RhIrBeSi [F4̄3m, No. 216] / DFT-PBEsol / volume 12 Å³ per atom
LiAg2 [I4/mmm] / DFT-PBEsol / resistivity at 300 K of a square wire 8 nm wide 11.2 μΩ cm